When a random alloy of Ni1.5Fe0.5B (space group I4/mcm) is calculated with r2SCAN, the volume is 9 Å³/atom.
When the (001) facet of florenskyite (FeTiP) (outermost layer Fe, subsurface P) is calculated with r2SCAN, the surface energy is 2.3 J/m2.